First-principles data

Task: estimate the r2SCAN on r2SCAN+rVV10 geometries result for an O atom (bonded to C, and to Hf of the surface; accepting an H bond from O) of intact adsorbed HCHO on amorphous HfO2 with 6.7 OH per nm² (coverage 0.84 per nm²) (remark: one small patch, and a learned potential made the glass; at best metastable, as a reacted form is lower; a bond of the surface opens).
Answer: Bader charge of O (ground state) -1.25 e, Bader charge of O (with the core hole, counting its charge) -0.72 e and adsorbate's gain of Bader electrons with the core hole (which overstates the charge transfer) 0.31

Q: What does r2SCAN on r2SCAN+rVV10 geometries give for a surface O atom (bonded to 2 Ti, and to Mo of the adsorbate; 0.9 Å below the adsorbate-free surface's top heavy atom) beside intact adsorbed MoF6 on hydroxylated anatase TiO2(001), with 4.7 terminal OH per nm² (coverage 0.78 per nm²) (remark: the real surface's full reconstruction is left out; at best metastable, as a reacted form is lower)?
A: The Bader charge of O (ground state) is -1.05 e and the Bader charge of O (with the core hole, counting its charge) is -0.71 e.

Q: What does r2SCAN on r2SCAN+rVV10 geometries give for a surface O atom (bonded to H and Zn, and to Zn of the adsorbate; donating an H bond to O; 0.6 Å above the adsorbate-free surface's top heavy atom) beside the adsorbed product of the step O-ZnEt* + H2O2 → O-Zn(OEt)* + H2O (earlier: ZnEt2 binds at O-H and loses Et as C2H6) on hydroxylated wurtzite ZnO(0001) (5.6 bridging OH/nm²) (adsorbed at an areal density of 0.92/nm²) (remark: the slab has an unscreened polarization field; the product may have lower forms)?
A: The Bader charge of O (ground state) is -1.30 e and the Bader charge of O (with the core hole, counting its charge) is -0.82 e.

Task: estimate the r2SCAN on r2SCAN+rVV10 geometries result for a surface O atom (bonded to 2 Al, and to Zr of the adsorbate; 0.1 Å above the adsorbate-free surface's top heavy atom; one of 2 alike) beside the adsorbed product of the step O-H* + O-Zr(C5H5)(NMe2)2* → (O)2Zr(C5H5)(NMe2)* + HNMe2 (earlier: ZrCp(NMe2)3 binds at O-H and loses NMe2 as HNMe2) on hydroxyl-covered (0001) face of alpha-Al2O3 bearing 15.3 bridged OH groups per square nanometre (adsorbed at an areal density of 0.73/nm²) (remark: the product may have lower forms).
Answer: Bader charge of O (ground state) -1.44 e, Bader charge of O (with the core hole, counting its charge) -0.86 e and range of the initial-state O 1s shifts over the like atoms (highest less lowest) 0.26 eV

Task: estimate the r2SCAN on r2SCAN+rVV10 geometries result for an O atom (bonded to H and C, and to La of the surface; accepting 2 H bonds from O, donating an H bond to O) of intact adsorbed iPrOH on hydroxyl-covered hexagonal La2O3(0001) bearing 10.0 OH groups per square nanometer (adsorbed at an areal density of 0.83/nm²) (remark: one of several forms of this termination; the surface is metastable, as it has a lower form).
Answer: Bader charge of O (ground state) -1.28 e

Task: estimate the r2SCAN on r2SCAN+rVV10 geometries result for an O atom (bonded to N of the surface) of reacted O3 (split into H2NO (with NH2 from the slab, with no bond to the surface) and O2 (on Si)) on α-cristobalite-type SiO2(101) with a surface NH2 concentration of 4.9 × 10¹⁸ m⁻² (adsorbed at an areal density of 0.61/nm²) (remark: one of several forms of this termination; the surface is metastable, as it has a lower form; other products may be lower).
Answer: Bader charge of O (ground state) -0.31 e

Q: What does r2SCAN on r2SCAN+rVV10 geometries give for an O atom (in C5MoO5; bonded to C; one of 3 alike) of the adsorbed product of the step Mo(CO)6 → Mo(CO)5* + CO* on bare Co(0001) (coverage 1.19 per nm²) (remark: the product may have lower forms)?
A: The Bader charge of O (ground state) is -1.13 e, the Bader charge of O (with the core hole, counting its charge) is -0.72 e, the adsorbate's gain of Bader electrons with the core hole (which overstates the charge transfer) is 0.90 and the range of the initial-state O 1s shifts over the like atoms (highest less lowest) is 0.37 eV.

Q: What does DFT (r2SCAN) give for a nearest-neighbor N_O–Ca_La pair in rhombohedral perovskite AlLaO3 (net charge +2 e)?
A: The Bader charge of O (mean over 2 atoms 3.4 Å from the defect's centre) is -1.58 e, the Bader charge of O (mean over 4 atoms 3.6 Å from the defect's centre) is -1.56 e, the Bader charge of O (one atom 4.0 Å from the defect's centre) is -1.58 e, the Bader charge of O (one atom 4.1 Å from the defect's centre) is -1.56 e and the Bader charge of O (one atom 4.5 Å from the defect's centre) is -1.57 e.

Task: estimate the r2SCAN on r2SCAN+rVV10 geometries result for an O atom (bonded to C and Si, and to Zr of the surface) of intact adsorbed SiMe3(OMe) on bare monoclinic ZrO2(-111) (coverage 0.75 per nm²) (remark: at best metastable, as a reacted form is lower).
Answer: Bader charge of O (ground state) -1.39 e, Bader charge of O (with the core hole, counting its charge) -0.81 e and adsorbate's gain of Bader electrons with the core hole (which overstates the charge transfer) 0.12

Task: estimate the r2SCAN on r2SCAN+rVV10 geometries result for an O atom (in C4O4W; bonded to C) of the adsorbed product of the step W(CO)5* → W(CO)4* + CO* (earlier: W(CO)6 dissociates at its bond to CO) on clean (110) surface of tantalum (adsorbed at an areal density of 0.81/nm²) (remark: the product may have lower forms; a charge-transfer final state, so the main line may lie higher).
Answer: Bader charge of O (with the core hole, counting its charge) -0.73 e and adsorbate's gain of Bader electrons with the core hole (which overstates the charge transfer) 0.92

Task: estimate the DFT (r2SCAN) result for an O atom (bonded to 4 Hf at 2.09 to 2.29 Å; 2.4 Å from the defect's centre; 3.8 Å into the monoclinic HfO2(001) from the electrode's outer plane) at an O vacancy (4.5 Å into the monoclinic HfO2(001) from the electrode's outer plane) in a stack of monoclinic HfO2(001) between TiN(111) electrodes (remark: one small model of the interface).
Answer: Bader charge of O (ground state) -1.43 e

Q: What does DFT (r2SCAN) give for a nearest-neighbor O_i–Ti_Ga pair in monoclinic Ga2O3 (q = +1, sites: Ga (6 O at 1.94–2.07 Å) and O (3 Ga at 1.84–1.94 Å))?
A: The Bader charge of O (one atom 3.7 Å from the defect's centre) is -1.30 e, the Bader charge of O (one atom 3.8 Å from the defect's centre) is -1.29 e and the Bader charge of Ga (one atom 3.9 Å from the defect's centre) is 2.00 e.

Q: What does DFT (r2SCAN) give for a nearest-neighbor O_i–Al_Y pair in cubic Y2O3 in Ia-3, No. 206 (charge state +2, at the Y site coordinated by 6 O at 2.25–2.33 Å)?
A: The Bader charge of O (one atom 1.0 Å from the defect's centre) is -0.29 e, the Bader charge of O (mean over 2 atoms 2.0 Å from the defect's centre) is -0.71 e, the Bader charge of O (one atom 2.1 Å from the defect's centre) is -1.51 e, the Bader charge of O (mean over 3 atoms 2.3 Å from the defect's centre) is -1.55 e, the Bader charge of Y (mean over 2 atoms 3.5 Å from the defect's centre) is 2.21 e and the Bader charge of Y (mean over 2 atoms 3.6 Å from the defect's centre) is 2.20 e.

Q: What does DFT (r2SCAN) give for a nearest-neighbor Li_Mg–Al_Mg pair in MgO (net charge 0 e)?
A: The Bader charge of O (mean over 2 atoms 1.4 Å from the defect's centre) is -1.67 e, the Bader charge of O (mean over 2 atoms 2.5 Å from the defect's centre) is -1.68 e, the Bader charge of O (mean over 2 atoms 2.6 Å from the defect's centre) is -1.66 e, the Bader charge of O (one atom 3.2 Å from the defect's centre) is -1.68 e, the Bader charge of O (mean over 3 atoms 3.3 Å from the defect's centre) is -1.67 e and the Bader charge of Mg (mean over 3 atoms 3.9 Å from the defect's centre) is 1.67 e.

Q: What does r2SCAN on r2SCAN+rVV10 geometries give for an O atom (in C9H9O3Ru; bonded to C; O-C 1.17 Å; one of 2 alike) of the adsorbed product of the step Ru(dmbd)(CO)3 → C9H9O3Ru* + H* (Ru(dmbd)(CO)3 dissociates at a C-H bond of one of the diene's methyls; dmbd = 2,3-dimethylbutadiene) on Pt(111)-(2×2) with 0.25 ML of O in fcc sites (adsorbed at an areal density of 0.94/nm²) (remark: the program warned about the relaxation's electronic state; the product may have lower forms)?
A: The Bader charge of O (ground state) is -1.13 e, the Bader charge of O (with the core hole, counting its charge) is -0.73 e, the adsorbate's gain of Bader electrons with the core hole (which overstates the charge transfer) is 0.85 and the range of the initial-state O 1s shifts over the like atoms (highest less lowest) is 0.16 eV.

Q: What does r2SCAN on r2SCAN+rVV10 geometries give for an O atom (bonded to C and Si; one of 2 alike) of intact adsorbed SiPh(OMe)3 on clean (111) surface of copper (adsorbed at an areal density of 0.67/nm²) (remark: the hole is probably overscreened in this small cell; a charge-transfer final state, so the main line may lie higher)?
A: The Bader charge of O (with the core hole, counting its charge) is -0.80 e and the adsorbate's gain of Bader electrons with the core hole (which overstates the charge transfer) is 0.56.